{"formula": "HfSi3C4", "sg": "R3m", "xc": "DFT-HSE06", "remark": "doubtful: the cell is unstable against strain in DFT", "elastic constant C11 [GPa]": 368.1, "elastic constant C12 [GPa]": 133.7, "elastic constant C13 [GPa]": 79.20, "elastic constant C33 [GPa]": 485.6, "elastic constant C44 [GPa]": -231.8}